Relaxed structures from a DFT study of the reaction OH* + phenol → OPh* + H2O (surface group's replacement) on hydroxylated anatase TiO2(001), with 4.7 terminal OH per nm²

They can include metastable forms and reference structures, such as a clean host or a free molecule. Learned potentials proposed many of the starting structures, and made any amorphous part.

A slab (C6H18O79Ti36), relaxed in r2SCAN+rVV10 with the first 63 atoms held:
139
Lattice="11.3252 0 0 0 11.3252 0 0 0 27.5" pbc="T T F"
H 8.209 0.358 6
H 1.219 0.565 6.51
H 5.074 3.08 6.616
O 7.602 0.597 6.709
H 11.316 2.146 6.725
O 0.296 0.587 6.818
O 3.492 0.589 6.821
H 3.692 1.567 6.768
H 7.426 2.144 6.76
O 11.254 3.138 6.788
O 4.137 3.077 6.883
O 7.269 3.125 6.881
O 0.017 5.879 7.621
O 3.733 5.895 7.627
O 7.56 5.909 7.598
O 11.28 9.149 7.622
O 3.805 9.166 7.598
O 7.571 9.197 7.658
Ti 11.31 4.165 8.206
Ti 3.755 10.856 8.22
Ti 7.536 10.867 8.233
Ti 3.772 4.221 8.28
Ti 7.527 4.213 8.252
Ti 11.322 10.812 8.269
Ti -0.001 7.499 8.414
Ti 3.772 7.538 8.405
Ti 7.549 7.511 8.417
O 5.666 11.151 8.643
O 1.909 3.917 8.657
O 9.411 4.004 8.693
O 9.453 11.131 8.65
O 5.644 4.198 8.778
O 5.663 7.532 8.775
O 9.434 7.519 8.785
O 1.884 7.566 8.78
O 1.871 10.9 8.752
O 3.765 3.738 10.233
O 7.541 3.722 10.218
O 11.323 3.737 10.187
O 7.551 11.246 10.197
O 11.315 11.25 10.237
O 3.781 11.277 10.204
O 3.774 7.502 10.328
O 7.546 7.479 10.333
O 11.324 7.494 10.337
Ti 1.874 3.714 10.639
Ti 9.431 3.734 10.633
Ti 5.655 11.305 10.639
Ti 9.438 11.298 10.65
Ti 5.659 3.75 10.664
Ti 1.887 7.501 10.727
Ti 5.658 7.518 10.728
Ti 9.437 7.509 10.728
Ti 1.89 11.271 10.658
O 1.876 1.839 11.058
O 5.665 1.846 11.059
O 9.434 1.844 11.06
O 1.883 5.615 11.093
O 5.657 5.631 11.125
O 9.435 5.617 11.103
O 1.894 9.389 11.119
O 5.66 9.404 11.093
O 9.427 9.398 11.096
O 5.645 11.29 12.615
O 9.429 11.294 12.633
O 1.867 3.716 12.668
O 5.669 3.721 12.693
O 9.433 3.721 12.677
O 1.893 7.507 12.69
O 5.644 7.522 12.693
O 9.44 7.512 12.687
O 1.888 11.294 12.652
Ti 1.888 9.409 13.038
Ti 5.65 9.411 13.031
Ti 9.426 9.413 13.027
Ti 5.647 1.838 13.087
Ti 1.882 1.855 13.101
Ti 9.422 1.861 13.089
Ti 1.893 5.597 13.112
Ti 5.668 5.596 13.122
Ti 9.435 5.597 13.118
O 3.767 9.428 13.442
O 7.539 9.398 13.42
O 11.322 9.409 13.423
O 3.758 1.838 13.538
O 7.548 1.801 13.503
O 11.31 1.799 13.538
O 0.003 5.604 13.538
O 3.777 5.597 13.533
O 7.55 5.624 13.552
O 5.67 1.528 15.005
O 1.895 5.88 15.049
O 9.431 9.446 14.972
O 1.876 9.458 14.996
O 5.656 9.461 14.985
O 1.866 1.723 15.091
O 9.408 1.713 15.085
O 5.656 5.84 15.076
O 9.449 5.848 15.055
Ti 7.542 9.403 15.339
Ti 11.32 9.432 15.329
Ti 3.767 9.45 15.361
Ti 3.779 1.45 15.529
Ti 7.543 1.394 15.476
Ti 0.002 1.454 15.502
Ti 0 6.075 15.504
Ti 3.788 6.084 15.506
Ti 7.559 6.065 15.542
O 3.773 7.771 16.079
O 7.55 7.782 16.13
O 11.301 7.776 16.06
O 7.571 11.061 16.127
O 11.279 11.114 16.095
O 3.754 11.085 16.154
O 3.976 2.512 16.924
O 7.302 2.488 16.948
O 11.238 2.541 17.007
H 3.881 3.509 17.015
H 7.564 4.06 17.03
O 0.068 5.121 17.029
O 3.736 5.054 17.005
O 7.601 5.052 16.973
H 0.032 4.123 17.061
H 6.399 2.453 17.304
H 10.537 2.338 17.639
H 3.135 5.362 17.738
H 1.146 5.691 18.303
O 1.969 5.966 18.768
H 11.179 7.565 18.794
C 1.982 7.332 18.928
C 0.805 8.071 18.91
C 0.87 9.457 19.005
H 11.278 10.034 18.978
H 4.114 7.362 19.125
C 3.21 7.959 19.104
C 2.095 10.101 19.136
C 3.26 9.343 19.2
H 2.142 11.181 19.193
H 4.219 9.835 19.317

A slab (C6H18O79Ti36), relaxed in r2SCAN+rVV10 with the first 63 atoms held:
139
Lattice="11.3252 0 0 0 11.3252 0 0 0 27.5" pbc="T T F"
H 8.209 0.358 6
H 1.219 0.565 6.51
H 5.074 3.08 6.616
O 7.602 0.597 6.709
H 11.316 2.146 6.725
O 0.296 0.587 6.818
O 3.492 0.589 6.821
H 3.692 1.567 6.768
H 7.426 2.144 6.76
O 11.254 3.138 6.788
O 4.137 3.077 6.883
O 7.269 3.125 6.881
O 0.017 5.879 7.621
O 3.733 5.895 7.627
O 7.56 5.909 7.598
O 11.28 9.149 7.622
O 3.805 9.166 7.598
O 7.571 9.197 7.658
Ti 11.31 4.165 8.206
Ti 3.755 10.856 8.22
Ti 7.536 10.867 8.233
Ti 3.772 4.221 8.28
Ti 7.527 4.213 8.252
Ti 11.322 10.812 8.269
Ti -0.001 7.499 8.414
Ti 3.772 7.538 8.405
Ti 7.549 7.511 8.417
O 5.666 11.151 8.643
O 1.909 3.917 8.657
O 9.411 4.004 8.693
O 9.453 11.131 8.65
O 5.644 4.198 8.778
O 5.663 7.532 8.775
O 9.434 7.519 8.785
O 1.884 7.566 8.78
O 1.871 10.9 8.752
O 3.765 3.738 10.233
O 7.541 3.722 10.218
O 11.323 3.737 10.187
O 7.551 11.246 10.197
O 11.315 11.25 10.237
O 3.781 11.277 10.204
O 3.774 7.502 10.328
O 7.546 7.479 10.333
O 11.324 7.494 10.337
Ti 1.874 3.714 10.639
Ti 9.431 3.734 10.633
Ti 5.655 11.305 10.639
Ti 9.438 11.298 10.65
Ti 5.659 3.75 10.664
Ti 1.887 7.501 10.727
Ti 5.658 7.518 10.728
Ti 9.437 7.509 10.728
Ti 1.89 11.271 10.658
O 1.876 1.839 11.058
O 5.665 1.846 11.059
O 9.434 1.844 11.06
O 1.883 5.615 11.093
O 5.657 5.631 11.125
O 9.435 5.617 11.103
O 1.894 9.389 11.119
O 5.66 9.404 11.093
O 9.427 9.398 11.096
O 5.646 11.291 12.615
O 9.429 11.294 12.633
O 1.867 3.716 12.668
O 5.67 3.722 12.692
O 9.435 3.721 12.678
O 1.894 7.507 12.69
O 5.645 7.522 12.693
O 9.441 7.512 12.687
O 1.889 11.294 12.652
Ti 1.889 9.409 13.038
Ti 5.651 9.411 13.031
Ti 9.426 9.412 13.027
Ti 5.648 1.839 13.087
Ti 1.884 1.855 13.101
Ti 9.423 1.86 13.09
Ti 1.892 5.597 13.112
Ti 5.668 5.596 13.123
Ti 9.437 5.597 13.118
O 3.768 9.426 13.442
O 7.54 9.397 13.42
O 11.323 9.41 13.422
O 3.759 1.838 13.538
O 7.549 1.801 13.503
O 11.311 1.798 13.537
O 0.004 5.605 13.538
O 3.777 5.596 13.533
O 7.551 5.624 13.553
O 5.671 1.533 15.006
O 1.894 5.88 15.049
O 9.432 9.449 14.972
O 1.877 9.457 14.996
O 5.656 9.458 14.985
O 1.868 1.725 15.091
O 9.409 1.71 15.085
O 5.657 5.841 15.075
O 9.45 5.847 15.056
Ti 7.542 9.402 15.34
Ti 11.321 9.434 15.327
Ti 3.768 9.448 15.361
Ti 3.781 1.45 15.529
Ti 7.545 1.392 15.476
Ti 0.004 1.456 15.501
Ti 0 6.078 15.506
Ti 3.787 6.083 15.506
Ti 7.56 6.064 15.541
O 3.771 7.77 16.078
O 7.554 7.782 16.13
O 11.299 7.78 16.063
O 3.756 11.085 16.15
O 7.57 11.06 16.129
O 11.282 11.115 16.095
O 3.976 2.505 16.93
O 7.312 2.486 16.952
O 11.233 2.548 17.001
H 3.885 3.503 17.016
H 7.564 4.058 17.029
O 3.736 5.047 17.001
O 0.073 5.131 17.034
O 7.598 5.051 16.971
H 0.042 4.134 17.062
H 6.412 2.445 17.316
H 10.512 2.363 17.616
H 3.133 5.342 17.737
H 1.157 5.695 18.327
O 1.988 5.94 18.792
H 11.275 7.637 18.755
C 2.061 7.306 18.939
C 0.921 8.1 18.884
H 0.162 10.102 18.908
C 1.049 9.482 18.964
C 3.313 7.876 19.134
C 2.301 10.068 19.113
H 4.187 7.236 19.18
C 3.427 9.257 19.215
H 2.398 11.146 19.156
H 4.406 9.703 19.346

A slab (C6H18O79Ti36), relaxed in r2SCAN+rVV10 with the first 63 atoms held:
139
Lattice="11.3252 0 0 0 11.3252 0 0 0 27.5" pbc="T T F"
H 8.209 0.358 6
H 1.219 0.565 6.51
H 5.074 3.08 6.616
O 7.602 0.597 6.709
H 11.316 2.146 6.725
O 0.296 0.587 6.818
O 3.492 0.589 6.821
H 3.692 1.567 6.768
H 7.426 2.144 6.76
O 11.254 3.138 6.788
O 4.137 3.077 6.883
O 7.269 3.125 6.881
O 0.017 5.879 7.621
O 3.733 5.895 7.627
O 7.56 5.909 7.598
O 11.28 9.149 7.622
O 3.805 9.166 7.598
O 7.571 9.197 7.658
Ti 11.31 4.165 8.206
Ti 3.755 10.856 8.22
Ti 7.536 10.867 8.233
Ti 3.772 4.221 8.28
Ti 7.527 4.213 8.252
Ti 11.322 10.812 8.269
Ti -0.001 7.499 8.414
Ti 3.772 7.538 8.405
Ti 7.549 7.511 8.417
O 5.666 11.151 8.643
O 1.909 3.917 8.657
O 9.411 4.004 8.693
O 9.453 11.131 8.65
O 5.644 4.198 8.778
O 5.663 7.532 8.775
O 9.434 7.519 8.785
O 1.884 7.566 8.78
O 1.871 10.9 8.752
O 3.765 3.738 10.233
O 7.541 3.722 10.218
O 11.323 3.737 10.187
O 7.551 11.246 10.197
O 11.315 11.25 10.237
O 3.781 11.277 10.204
O 3.774 7.502 10.328
O 7.546 7.479 10.333
O 11.324 7.494 10.337
Ti 1.874 3.714 10.639
Ti 9.431 3.734 10.633
Ti 5.655 11.305 10.639
Ti 9.438 11.298 10.65
Ti 5.659 3.75 10.664
Ti 1.887 7.501 10.727
Ti 5.658 7.518 10.728
Ti 9.437 7.509 10.728
Ti 1.89 11.271 10.658
O 1.876 1.839 11.058
O 5.665 1.846 11.059
O 9.434 1.844 11.06
O 1.883 5.615 11.093
O 5.657 5.631 11.125
O 9.435 5.617 11.103
O 1.894 9.389 11.119
O 5.66 9.404 11.093
O 9.427 9.398 11.096
O 5.644 11.284 12.598
O 9.445 11.296 12.638
O 1.868 3.723 12.673
O 5.674 3.722 12.694
O 9.428 3.725 12.68
O 1.89 7.513 12.667
O 5.659 7.517 12.701
O 9.426 7.508 12.689
O 1.882 11.293 12.656
Ti 1.885 9.414 13.041
Ti 5.654 9.409 13.032
Ti 9.433 9.415 13.03
Ti 5.649 1.824 13.075
Ti 1.88 1.86 13.108
Ti 9.436 1.864 13.101
Ti 1.882 5.613 13.093
Ti 5.665 5.586 13.125
Ti 9.434 5.599 13.126
O 3.77 9.416 13.441
O 7.544 9.424 13.425
O 11.322 9.382 13.43
O 7.552 1.817 13.51
O 3.765 1.855 13.525
O 3.779 5.609 13.531
O 11.32 5.601 13.539
O 11.315 1.82 13.556
O 7.54 5.625 13.58
O 5.663 1.365 14.949
O 1.897 6.071 14.976
O 1.879 9.414 14.996
O 9.432 9.422 14.974
O 5.662 9.467 14.983
O 1.892 1.674 15.081
O 9.41 1.698 15.097
O 5.634 5.775 15.121
O 9.447 5.85 15.079
Ti 7.546 9.412 15.345
Ti 3.772 9.426 15.363
Ti 11.319 9.398 15.35
Ti 0.001 1.426 15.535
Ti 3.79 1.402 15.499
Ti 7.535 1.385 15.464
Ti 0.011 6.091 15.505
Ti 3.763 6.096 15.483
Ti 7.552 6.058 15.553
O 3.817 7.772 16.126
O 7.532 7.763 16.114
O 7.597 11.052 16.147
O 11.298 11.084 16.117
O 11.296 7.791 16.154
O 3.73 11.051 16.171
O 7.088 2.551 16.818
O 4.132 2.513 16.85
H 3.854 3.474 16.936
O 0.301 4.997 16.856
O 3.38 4.959 16.884
O 0.02 2.479 17.022
H 6.125 2.553 17.008
H 0.152 4.012 16.994
H 7.464 4.07 17.001
O 7.601 5.06 17.035
H 2.436 4.951 17.132
H 11.047 2.205 17.911
H 8.622 5.442 18.509
H 8.21 3.199 18.99
O 9.381 5.599 19.104
C 9.226 3.21 19.362
C 9.918 4.418 19.47
H 9.299 1.086 19.639
C 9.846 2.018 19.728
C 11.221 4.422 19.977
H 0.417 5.368 20.053
C 11.153 2.017 20.211
C 0.503 3.231 20.342
H 0.307 1.089 20.496
H 1.516 3.246 20.724

A slab (C6H18O79Ti36), relaxed in r2SCAN+rVV10 with the first 63 atoms held:
139
Lattice="11.3252 0 0 0 11.3252 0 0 0 27.5" pbc="T T F"
H 8.209 0.358 6
H 1.219 0.565 6.51
H 5.074 3.08 6.616
O 7.602 0.597 6.709
H 11.316 2.146 6.725
O 0.296 0.587 6.818
O 3.492 0.589 6.821
H 3.692 1.567 6.768
H 7.426 2.144 6.76
O 11.254 3.138 6.788
O 4.137 3.077 6.883
O 7.269 3.125 6.881
O 0.017 5.879 7.621
O 3.733 5.895 7.627
O 7.56 5.909 7.598
O 11.28 9.149 7.622
O 3.805 9.166 7.598
O 7.571 9.197 7.658
Ti 11.31 4.165 8.206
Ti 3.755 10.856 8.22
Ti 7.536 10.867 8.233
Ti 3.772 4.221 8.28
Ti 7.527 4.213 8.252
Ti 11.322 10.812 8.269
Ti -0.001 7.499 8.414
Ti 3.772 7.538 8.405
Ti 7.549 7.511 8.417
O 9.453 11.131 8.65
O 5.666 11.151 8.643
O 1.91 3.917 8.657
O 9.411 4.004 8.693
O 5.644 4.198 8.778
O 5.663 7.532 8.775
O 9.434 7.519 8.785
O 1.884 7.566 8.78
O 1.871 10.9 8.752
O 3.765 3.738 10.233
O 7.541 3.722 10.218
O 11.323 3.737 10.187
O 7.551 11.246 10.197
O 11.315 11.25 10.237
O 3.781 11.277 10.204
O 3.774 7.502 10.328
O 7.546 7.479 10.333
O 11.324 7.494 10.337
Ti 1.874 3.714 10.639
Ti 9.431 3.734 10.633
Ti 5.655 11.305 10.639
Ti 9.438 11.298 10.65
Ti 5.659 3.75 10.664
Ti 1.887 7.501 10.727
Ti 5.658 7.518 10.728
Ti 9.437 7.51 10.728
Ti 1.89 11.271 10.658
O 1.876 1.839 11.058
O 5.665 1.846 11.06
O 9.434 1.844 11.06
O 1.883 5.615 11.093
O 5.657 5.632 11.125
O 9.435 5.617 11.103
O 1.894 9.389 11.119
O 5.66 9.404 11.093
O 9.427 9.398 11.096
O 5.642 11.29 12.621
O 9.449 11.294 12.638
O 1.876 3.721 12.671
O 5.678 3.724 12.689
O 9.414 3.725 12.676
O 1.878 7.508 12.671
O 5.662 7.517 12.697
O 9.434 7.509 12.687
O 1.882 11.288 12.656
Ti 1.88 9.41 13.038
Ti 5.659 9.412 13.03
Ti 9.437 9.417 13.03
Ti 5.654 1.841 13.088
Ti 1.876 1.858 13.105
Ti 9.431 1.87 13.09
Ti 1.875 5.608 13.097
Ti 5.673 5.593 13.123
Ti 9.432 5.604 13.125
O 3.766 9.385 13.433
O 7.547 9.405 13.417
O 11.323 9.375 13.436
O 3.769 1.834 13.518
O 7.555 1.783 13.512
O 11.31 1.823 13.532
O 3.777 5.612 13.526
O 11.319 5.589 13.54
O 7.541 5.627 13.571
O 5.667 1.602 15.021
O 1.892 6.008 14.997
O 1.883 9.408 15
O 9.432 9.434 14.979
O 5.659 9.458 14.976
O 1.885 1.701 15.069
O 9.416 1.76 15.098
O 5.636 5.772 15.112
O 9.447 5.86 15.066
Ti 3.767 9.402 15.341
Ti 7.545 9.407 15.335
Ti 11.321 9.396 15.354
Ti 3.781 1.434 15.498
Ti 7.554 1.42 15.492
Ti 11.309 1.452 15.517
Ti 0.004 6.072 15.515
Ti 3.775 6.07 15.473
Ti 7.557 6.058 15.56
O 3.823 7.75 16.101
O 7.525 7.781 16.121
O 11.291 7.775 16.142
O 3.767 11.081 16.073
O 7.562 11.075 16.109
O 11.312 11.099 16.063
O 3.431 4.922 16.885
O 0.209 5 16.905
O 0.039 2.447 17.049
O 3.914 2.384 17.041
O 7.295 2.497 16.969
H 3.809 3.378 17.049
H 0.079 4.012 17.03
O 7.615 5.061 16.999
H 7.597 4.07 17.075
H 2.492 4.943 17.142
H 6.397 2.456 17.332
H 0.644 2.087 17.746
H 2.75 1.674 18.293
O 1.903 1.378 18.687
H 4.046 11.141 18.833
C 1.91 0.016 18.876
C 3.099 10.622 18.922
C 3.055 9.238 19.049
C 0.687 10.696 19.017
H 11.098 11.278 18.993
C 1.836 8.577 19.147
H 3.981 8.675 19.069
C 0.656 9.314 19.146
H 1.804 7.498 19.233
H 11.028 8.807 19.236

A slab (C6H16O78Ti36), relaxed in r2SCAN+rVV10 with the first 63 atoms held:
136
Lattice="11.3252 0 0 0 11.3252 0 0 0 27.5" pbc="T T F"
H 8.209 0.358 6
H 1.219 0.565 6.51
H 5.074 3.08 6.616
O 7.602 0.597 6.709
H 11.316 2.146 6.725
O 0.296 0.587 6.818
O 3.492 0.589 6.821
H 3.692 1.567 6.768
H 7.426 2.144 6.76
O 11.254 3.138 6.788
O 4.137 3.077 6.883
O 7.269 3.125 6.881
O 0.017 5.879 7.621
O 3.733 5.895 7.627
O 7.56 5.909 7.598
O 11.28 9.149 7.622
O 3.805 9.166 7.598
O 7.571 9.197 7.658
Ti 11.31 4.165 8.206
Ti 3.755 10.856 8.22
Ti 7.536 10.867 8.233
Ti 3.772 4.221 8.28
Ti 7.527 4.213 8.252
Ti 11.322 10.812 8.269
Ti -0.001 7.499 8.414
Ti 3.772 7.538 8.405
Ti 7.549 7.511 8.417
O 5.666 11.151 8.643
O 1.909 3.917 8.657
O 9.411 4.004 8.693
O 9.453 11.131 8.65
O 5.644 4.198 8.778
O 5.663 7.532 8.775
O 9.434 7.519 8.785
O 1.884 7.566 8.78
O 1.871 10.9 8.752
O 3.765 3.738 10.233
O 7.541 3.722 10.218
O 11.323 3.737 10.187
O 7.551 11.246 10.197
O 11.315 11.25 10.237
O 3.781 11.277 10.204
O 3.774 7.502 10.328
O 7.546 7.479 10.333
O 11.324 7.494 10.337
Ti 1.874 3.714 10.639
Ti 9.431 3.734 10.633
Ti 5.655 11.305 10.639
Ti 9.438 11.298 10.65
Ti 5.659 3.75 10.664
Ti 1.887 7.501 10.727
Ti 5.658 7.518 10.728
Ti 9.437 7.509 10.728
Ti 1.89 11.271 10.658
O 1.876 1.839 11.058
O 5.665 1.846 11.059
O 9.434 1.844 11.06
O 1.883 5.615 11.093
O 5.657 5.631 11.125
O 9.435 5.617 11.103
O 1.894 9.389 11.119
O 5.66 9.404 11.093
O 9.427 9.398 11.096
O 5.647 11.302 12.629
O 9.445 11.28 12.598
O 1.886 3.73 12.674
O 5.66 3.733 12.691
O 9.422 3.723 12.681
O 1.873 7.511 12.667
O 5.662 7.521 12.697
O 9.428 7.504 12.701
O 1.894 11.295 12.658
Ti 1.884 9.417 13.039
Ti 5.653 9.422 13.029
Ti 9.44 9.401 13.028
Ti 9.444 1.826 13.069
Ti 1.897 1.865 13.105
Ti 5.655 1.852 13.111
Ti 1.874 5.62 13.1
Ti 5.65 5.602 13.124
Ti 9.427 5.572 13.124
O 3.769 9.417 13.429
O 11.323 9.414 13.433
O 7.548 9.46 13.416
O 0.008 1.841 13.505
O 7.555 1.846 13.517
O 3.77 5.63 13.538
O 3.774 1.841 13.559
O 7.538 5.649 13.569
O 11.3 5.607 13.556
O 9.456 1.343 14.94
O 1.88 6.051 14.987
O 1.885 9.347 14.991
O 5.662 9.412 14.974
O 9.433 9.436 14.977
O 5.69 1.611 15.058
O 1.862 1.674 15.084
O 9.419 5.696 15.141
O 5.634 5.767 15.123
Ti 7.549 9.431 15.326
Ti 3.771 9.404 15.352
Ti 11.322 9.38 15.357
Ti 3.784 1.42 15.548
Ti 7.579 1.393 15.467
Ti 11.322 1.362 15.461
Ti 7.551 6.038 15.539
Ti 0.006 6.051 15.53
Ti 3.758 6.083 15.508
O 7.559 7.733 16.048
O 11.25 7.744 16.146
O 3.816 7.759 16.143
O 0.052 11.024 16.14
O 3.758 11.037 16.136
O 7.523 11.039 16.154
O 10.914 2.533 16.818
O 7.93 2.551 16.782
H 7.716 3.509 16.93
O 0.329 4.99 16.926
O 3.334 4.96 16.891
O 3.825 2.431 16.979
H 9.959 2.56 17.027
H 0.086 4.02 16.969
H 3.73 3.42 17.058
H 2.385 4.961 17.127
O 7.352 5.074 17.12
C 6.437 5.203 18.138
H 6.414 7.347 18.068
H 6.264 3.078 18.43
C 6.011 6.465 18.547
C 5.938 4.057 18.753
C 5.071 6.573 19.562
C 4.996 4.184 19.765
H 4.738 7.556 19.871
H 4.597 3.288 20.226
C 4.555 5.437 20.172
H 3.817 5.527 20.959

A slab (C6H16O78Ti36), relaxed in r2SCAN+rVV10 with the first 63 atoms held:
136
Lattice="11.3252 0 0 0 11.3252 0 0 0 27.5" pbc="T T F"
H 8.209 0.358 6
H 1.219 0.565 6.51
H 5.074 3.08 6.616
O 7.602 0.597 6.709
H 11.316 2.146 6.725
O 0.296 0.587 6.818
O 3.492 0.589 6.821
H 3.692 1.567 6.768
H 7.426 2.144 6.76
O 11.254 3.138 6.788
O 4.137 3.077 6.883
O 7.269 3.125 6.881
O 0.017 5.879 7.621
O 3.733 5.895 7.627
O 7.56 5.909 7.598
O 11.28 9.149 7.622
O 3.805 9.166 7.598
O 7.571 9.197 7.658
Ti 11.31 4.165 8.206
Ti 3.755 10.856 8.22
Ti 7.536 10.867 8.233
Ti 3.772 4.221 8.28
Ti 7.527 4.213 8.252
Ti 11.322 10.812 8.269
Ti -0.001 7.499 8.414
Ti 3.772 7.538 8.405
Ti 7.549 7.511 8.417
O 5.666 11.151 8.643
O 1.909 3.917 8.657
O 9.411 4.004 8.693
O 9.453 11.131 8.65
O 5.644 4.198 8.778
O 5.663 7.532 8.775
O 9.434 7.519 8.785
O 1.884 7.566 8.78
O 1.871 10.9 8.752
O 3.765 3.738 10.233
O 7.541 3.722 10.218
O 11.323 3.737 10.187
O 7.551 11.246 10.197
O 11.315 11.25 10.237
O 3.781 11.277 10.204
O 3.774 7.502 10.328
O 7.546 7.479 10.333
O 11.324 7.494 10.337
Ti 1.874 3.714 10.639
Ti 9.431 3.734 10.633
Ti 5.655 11.305 10.639
Ti 9.438 11.298 10.65
Ti 5.659 3.75 10.664
Ti 1.887 7.501 10.727
Ti 5.658 7.518 10.728
Ti 9.437 7.509 10.728
Ti 1.89 11.271 10.658
O 1.876 1.839 11.058
O 5.665 1.846 11.059
O 9.434 1.844 11.06
O 1.883 5.615 11.093
O 5.657 5.631 11.125
O 9.435 5.617 11.103
O 1.894 9.389 11.119
O 5.66 9.404 11.093
O 9.427 9.398 11.096
O 5.643 11.286 12.6
O 9.439 11.295 12.637
O 1.866 3.723 12.671
O 5.668 3.72 12.696
O 9.433 3.723 12.68
O 1.902 7.513 12.661
O 5.661 7.517 12.7
O 9.422 7.506 12.69
O 1.88 11.297 12.664
Ti 1.891 9.416 13.038
Ti 5.657 9.407 13.031
Ti 9.427 9.413 13.029
Ti 5.651 1.822 13.084
Ti 1.875 1.869 13.11
Ti 9.426 1.86 13.104
Ti 1.896 5.619 13.088
Ti 5.675 5.584 13.126
Ti 9.43 5.596 13.126
O 3.773 9.416 13.437
O 7.544 9.419 13.423
O 11.323 9.366 13.417
O 3.75 1.845 13.539
O 7.545 1.818 13.517
O 0.004 5.603 13.533
O 3.784 5.604 13.527
O 11.312 1.805 13.553
O 7.548 5.619 13.578
O 5.654 1.38 14.96
O 1.905 6.098 14.964
O 1.883 9.381 14.988
O 9.436 9.433 14.973
O 5.66 9.479 14.982
O 9.408 1.7 15.093
O 1.87 1.774 15.123
O 5.638 5.794 15.113
O 9.463 5.83 15.08
Ti 7.544 9.416 15.348
Ti 11.323 9.378 15.326
Ti 3.774 9.431 15.36
Ti 0 1.439 15.528
Ti 3.784 1.422 15.512
Ti 7.532 1.395 15.492
Ti 0.024 6.073 15.481
Ti 3.774 6.108 15.478
Ti 7.56 6.059 15.566
O 3.827 7.783 16.131
O 7.542 7.78 16.12
O 11.287 7.765 16.14
O 0.014 11.077 16.054
O 3.698 11.064 16.156
O 7.587 11.053 16.155
O 7.083 2.558 16.828
O 0.37 4.936 16.817
O 4.13 2.513 16.878
H 3.868 3.478 16.949
H 0.156 3.976 16.945
O 3.377 4.961 16.862
H 6.128 2.566 17.046
O 7.597 5.083 17.024
O 11.103 2.404 17.106
H 7.506 4.095 17.082
H 2.424 4.936 17.078
H 10.041 0.14 17.946
C 10.169 2.276 18.107
C 9.675 1.02 18.456
H 10.094 4.393 18.491
C 9.714 3.418 18.765
C 8.714 0.914 19.451
H 8.326 11.261 19.709
C 8.752 3.294 19.757
C 8.244 2.048 20.102
H 8.391 4.187 20.252
H 7.486 1.961 20.871

A slab (C6H16O78Ti36), relaxed in r2SCAN+rVV10 with the first 63 atoms held:
136
Lattice="11.3252 0 0 0 11.3252 0 0 0 27.5" pbc="T T F"
H 8.209 0.358 6
H 1.219 0.565 6.51
H 5.074 3.08 6.616
O 7.602 0.597 6.709
H 11.316 2.146 6.725
O 0.296 0.587 6.818
O 3.492 0.589 6.821
H 3.692 1.567 6.768
H 7.426 2.144 6.76
O 11.254 3.138 6.788
O 4.137 3.077 6.883
O 7.269 3.125 6.881
O 0.017 5.879 7.621
O 3.733 5.895 7.627
O 7.56 5.909 7.598
O 11.28 9.149 7.622
O 3.805 9.166 7.598
O 7.571 9.197 7.658
Ti 11.31 4.165 8.206
Ti 3.755 10.856 8.22
Ti 7.536 10.867 8.233
Ti 3.772 4.221 8.28
Ti 7.527 4.213 8.252
Ti 11.322 10.812 8.269
Ti -0.001 7.499 8.414
Ti 3.772 7.538 8.405
Ti 7.549 7.511 8.417
O 9.453 11.131 8.65
O 5.666 11.151 8.643
O 1.91 3.917 8.657
O 9.411 4.004 8.693
O 5.644 4.198 8.778
O 5.663 7.532 8.775
O 9.434 7.519 8.785
O 1.884 7.566 8.78
O 1.871 10.9 8.752
O 3.765 3.738 10.233
O 7.541 3.722 10.218
O 11.323 3.737 10.187
O 7.551 11.246 10.197
O 11.315 11.25 10.237
O 3.781 11.277 10.204
O 3.774 7.502 10.328
O 7.546 7.479 10.333
O 11.324 7.494 10.337
Ti 1.874 3.714 10.639
Ti 9.431 3.734 10.633
Ti 5.655 11.305 10.639
Ti 9.438 11.298 10.65
Ti 5.659 3.75 10.664
Ti 1.887 7.501 10.727
Ti 5.658 7.518 10.728
Ti 9.437 7.51 10.728
Ti 1.89 11.271 10.658
O 1.876 1.839 11.058
O 5.665 1.846 11.06
O 9.434 1.844 11.06
O 1.883 5.615 11.093
O 5.657 5.632 11.125
O 9.435 5.617 11.103
O 1.894 9.389 11.119
O 5.66 9.404 11.093
O 9.427 9.398 11.096
O 5.651 11.3 12.626
O 9.435 11.284 12.61
O 1.886 3.728 12.672
O 5.655 3.73 12.69
O 9.428 3.725 12.683
O 1.879 7.509 12.674
O 5.667 7.521 12.697
O 9.426 7.506 12.694
O 1.889 11.293 12.656
Ti 1.885 9.414 13.039
Ti 5.657 9.418 13.03
Ti 9.435 9.405 13.029
Ti 5.652 1.843 13.109
Ti 9.428 1.835 13.08
Ti 1.887 1.861 13.103
Ti 1.88 5.612 13.1
Ti 5.659 5.593 13.118
Ti 9.435 5.581 13.124
O 3.771 9.426 13.428
O 11.32 9.412 13.43
O 7.546 9.452 13.425
O 0.002 1.829 13.507
O 7.548 1.846 13.52
O 3.778 5.639 13.531
O 11.315 5.613 13.549
O 3.766 1.837 13.552
O 7.538 5.636 13.568
O 9.445 1.434 14.974
O 5.677 1.595 15.045
O 1.894 5.985 15.009
O 1.883 9.364 14.988
O 5.661 9.421 14.977
O 9.431 9.411 14.981
O 1.856 1.695 15.085
O 5.638 5.759 15.125
O 9.434 5.773 15.104
Ti 3.77 9.422 15.347
Ti 7.544 9.423 15.339
Ti 11.319 9.389 15.351
Ti 3.78 1.433 15.541
Ti 7.56 1.395 15.492
Ti 11.322 1.384 15.467
Ti 0.01 6.064 15.527
Ti 3.771 6.092 15.495
Ti 7.548 6.051 15.538
O 7.539 7.728 16.081
O 3.813 7.763 16.121
O 11.285 7.756 16.147
O 0.031 11.04 16.122
O 3.747 11.049 16.135
O 7.538 11.03 16.153
O 7.778 2.495 16.863
O 10.975 2.531 16.871
O 3.839 2.466 16.953
H 3.767 3.456 17.034
H 7.617 3.461 17.009
H 0.072 4.043 16.991
O 0.249 5.027 16.954
O 3.445 5.012 16.96
O 7.529 5.068 17.096
H 10.045 2.519 17.16
H 2.514 5.029 17.244
C 7.521 5.533 18.393
H 5.387 5.403 18.55
H 9.657 5.733 18.464
C 8.727 5.848 19.01
C 6.308 5.66 19.059
C 8.708 6.305 20.321
C 6.31 6.12 20.37
H 9.642 6.555 20.809
H 5.37 6.226 20.896
C 7.505 6.444 21.003
H 7.498 6.803 22.025
